Computed values

Compound & Space group & System & Method & Cleavage energy [J/m2] \\
\hline
monoclinic GaSe & #12 & 2D slab, 1 layer & rev-vdW-DF2 & 0.3 \\